Calculated properties

Formula & Space group & Method & Formation energy [eV per atom] \\
\hline
EuNaCl3 & Cmcm, #63 & r2SCAN+rVV10 & -2.54 \\
Mg2Hf5S8 & P2/m & r²SCAN & -1.63 \\